According to ωB97M-V//ωB97X-D3(BJ), gaseous Ru(CO)4(NCMe) (name: (acetonitrile)tetracarbonylruthenium) has an energy of the relaxed cation relative to the cation at the neutral geometry of -1.08 eV.
At the ωB97M-V//ωB97X-D3(BJ) level, gaseous AlMe(hfac) (name: (hexafluoroacetylacetonato)(methyl)aluminium) shows an energy of the relaxed cation relative to the cation at the neutral geometry of -0.51 eV.
According to ωB97M-V//ωB97X-D3(BJ), gaseous GaH(NH2)2 (name: diamidohydridogallium) has an energy of the relaxed cation relative to the cation at the neutral geometry of -0.27 eV.
According to ωB97M-V//ωB97X-D3(BJ), gaseous AlBr (name: aluminium monobromide) has an energy of the relaxed cation relative to the cation at the neutral geometry of -0.08 eV and a change in anion energy upon geometry optimization from the neutral structure of -0.11 eV.
At the ωB97M-V//ωB97X-D3(BJ) level, gaseous CHClBr (name: bromochloromethyl radical) shows an energy of the relaxed cation relative to the cation at the neutral geometry of -0.33 eV and a change in anion energy upon geometry optimization from the neutral structure of -1.00 eV.
According to ωB97M-V//ωB97X-D3(BJ), gaseous Zn(CF3)2 (name: bis(trifluoromethyl)zinc) has an energy of the relaxed cation relative to the cation at the neutral geometry of -0.89 eV.
At the ωB97M-V//ωB97X-D3(BJ) level, gaseous PtF5 (name: platinum pentafluoride) shows an energy of the relaxed cation relative to the cation at the neutral geometry of -0.24 eV and a change in anion energy upon geometry optimization from the neutral structure of -0.27 eV.
At the ωB97M-V//ωB97X-D3(BJ) level, gaseous RhF(CO)3 (name: tricarbonylfluororhodium) shows an energy of the relaxed cation relative to the cation at the neutral geometry of -0.29 eV and a change in anion energy upon geometry optimization from the neutral structure of -0.27 eV.
At the ωB97M-V//ωB97X-D3(BJ) level, gaseous BH3 (name: borane) shows an energy of the relaxed cation relative to the cation at the neutral geometry of -1.19 eV.
At the ωB97M-V//ωB97X-D3(BJ) level, gaseous SiH3F (name: fluorosilane) shows an energy change of the cation on relaxation from the neutral geometry (cation consists of weakly bound fragments) of -1.47 eV.
According to ωB97M-V//ωB97X-D3(BJ), gaseous SbHBr (name: bromohydridoantimony) has an energy of the relaxed cation relative to the cation at the neutral geometry of -0.07 eV and a change in anion energy upon geometry optimization from the neutral structure of -0.12 eV.
According to ωB97M-V//ωB97X-D3(BJ), gaseous CH2CHO (name: vinoxy radical) has an energy change of the cation on relaxation from the neutral geometry (with rearrangement) of -1.20 eV and a change in anion energy upon geometry optimization from the neutral structure of -0.15 eV.
According to ωB97M-V//ωB97X-D3(BJ), gaseous Zr(OEt) (name: ethoxozirconium) has an energy of the relaxed cation relative to the cation at the neutral geometry of -0.05 eV and a change in anion energy upon geometry optimization from the neutral structure of -0.11 eV.
At the ωB97M-V//ωB97X-D3(BJ) level, gaseous HfCl(OMe) (name: chloro(methoxo)hafnium) (remark: the spin-orbit correction may lower a closed shell slightly too much) shows an energy of the relaxed cation relative to the cation at the neutral geometry of -0.54 eV and a change in anion energy upon geometry optimization from the neutral structure of -0.12 eV.
According to ωB97M-V//ωB97X-D3(BJ), gaseous WCl (name: tungsten monochloride) has an energy of the relaxed cation relative to the cation at the neutral geometry of -0.17 eV and a change in anion energy upon geometry optimization from the neutral structure of -0.04 eV.
According to ωB97M-V//ωB97X-D3(BJ), gaseous InMeI2 (name: diiodo(methyl)indium) has an energy of the relaxed cation relative to the cation at the neutral geometry of -0.66 eV and a change in anion energy upon geometry optimization from the neutral structure of -1.40 eV.
According to ωB97M-V//ωB97X-D3(BJ), gaseous Ni(OH)2 (name: dihydroxonickel) has an energy of the relaxed cation relative to the cation at the neutral geometry of -0.31 eV and a change in anion energy upon geometry optimization from the neutral structure of -0.23 eV.
At the ωB97M-V//ωB97X-D3(BJ) level, gaseous OsO (name: osmium monoxide) (remark: a ground state's spin is unsure; spin-contaminated; lacks the spin-orbit correction) shows an energy of the relaxed cation relative to the cation at the neutral geometry of -0.12 eV and a change in anion energy upon geometry optimization from the neutral structure of -0.53 eV.
According to ωB97M-V//ωB97X-D3(BJ), gaseous AlH(PH3) (name: hydrido(phosphine)aluminium) has an energy of the relaxed cation relative to the cation at the neutral geometry of -0.42 eV and a change in anion energy upon geometry optimization from the neutral structure of -0.05 eV.
According to ωB97M-V//ωB97X-D3(BJ), gaseous YCl2(SMe) (name: dichloro(methanethiolato)yttrium) has an energy of the relaxed cation relative to the cation at the neutral geometry of -0.68 eV and a change in anion energy upon geometry optimization from the neutral structure of -0.14 eV.
At the ωB97M-V//ωB97X-D3(BJ) level, gaseous MgFCl (name: chlorofluoromagnesium) shows an energy of the relaxed cation relative to the cation at the neutral geometry of -0.34 eV and a change in anion energy upon geometry optimization from the neutral structure of -0.41 eV.
According to ωB97M-V//ωB97X-D3(BJ), gaseous Ge(SH)2 (name: bis(sulfanyl)germanium) has an energy of the relaxed cation relative to the cation at the neutral geometry of -0.31 eV and a change in anion energy upon geometry optimization from the neutral structure of -0.30 eV.
According to ωB97M-V//ωB97X-D3(BJ), gaseous Me2S2 (name: dimethyl disulfide) has an energy of the relaxed cation relative to the cation at the neutral geometry of -0.89 eV.
According to ωB97M-V//ωB97X-D3(BJ), gaseous Ta(SH)3 (name: tris(sulfanyl)tantalum) (remark: a ground state's spin is unsure; the neutral has a lower form) has an energy of the relaxed cation relative to the cation at the neutral geometry of -0.67 eV and an energy of the rearranged anion minimum relative to the vertically formed anion of -2.41 eV.